First-principles data

hybrid DFT (HSE06) run on monoclinic Ba3Sr(100) (C2/m), 15.3-Å-thick slab finished: theoretical bandgap energy = 0.00 eV